tetragonal BaMnGe (#129) (under biaxial strain of -3% in the (100) plane) was studied in WC, where its magnetization M equals 1.14 μB/atom. tetragonal Co2NiAl (#123) was studied in HSE, where its magnetization M equals 0.85 μB/atom.